| compound | system | theory | distance from the Ti centre to the nearest ligand Cl atom [angstrom] | maximum centre-to-ligand Ti–Cl distance [angstrom] | distance from the Ti centre to the nearest ligand O atom [angstrom] | maximum centre-to-ligand Ti–O distance [angstrom] | smallest ∠(Cl–Ti–Cl) [degrees] | largest ∠Cl–Ti–Cl [degrees] |
|---|---|---|---|---|---|---|---|---|
| gaseous TiCl3(acac) | name: (acetylacetonato)trichlorotitanium | ωB97X-D3(BJ) | 2.194 | 2.216 | 1.897 | 2.032 | 97 | 117 |